Ti2PtSiGe in Pmc2_1 | rev-vdW-DF2 (remark: doubtful: it includes the strain energy of another functional's geometry) | energy of mixing from Ti2PtSi2 and Ti2PtGe2 in the P4/mbm structure 0.858 meV/atom
Ti4Pt2Si3Ge in Amm2 | rev-vdW-DF2 (remark: doubtful: it includes the strain energy of another functional's geometry) | energy of mixing from Ti2PtSi2 and Ti2PtGe2 in the P4/mbm structure 2.664 meV/atom